Calculated properties

compound; space group; case; method; remark; result
Ti2AlC MAX phase; P63/mmc; -; r²SCAN + SOC; not checked against measurements; "a-axis ρ₀λ figure of merit in the constant-mean-free-path approximation 12.4 ×10⁻¹⁶ Ω m²; ρ₀λ product along c (constant mean free path approximation) 51.6 ×10⁻¹⁶ Ω m²; ρλ averaged over directions at constant λ 16.6 ×10⁻¹⁶ Ω m²"
MgNiGe; Pnma; -; DFT (r2SCAN); not checked against measurements; "a-axis ρ₀λ figure of merit in the constant-mean-free-path approximation 21.4 ×10⁻¹⁶ Ω m²; product of bulk resistivity and electron mean free path for current along b, with constant mean free path 9.89 ×10⁻¹⁶ Ω m²; ρ₀λ product along c (constant mean free path approximation) 15.1 ×10⁻¹⁶ Ω m²; ρλ averaged over directions at constant λ 14.0 ×10⁻¹⁶ Ω m²"
Au-Al compound Au4Al; P213; crystal structure from r2SCAN; DFT (r2SCAN); -; product of bulk resistivity and electron mean free path, ρ₀λ, for constant mean free path 21.6 ×10⁻¹⁶ Ω m²
Pd-Pb compound PdPb2; I4/mcm; crystal structure from r2SCAN; DFT-PBEsol; -; "a-axis ρ₀λ figure of merit in the constant-mean-free-path approximation 11.7 ×10⁻¹⁶ Ω m²; ρ₀λ product along c (constant mean free path approximation) 13.6 ×10⁻¹⁶ Ω m²; resistivity-mean free path product ρλ in the constant-λ approximation (from the orientationally averaged conductivity) 12.2 ×10⁻¹⁶ Ω m²"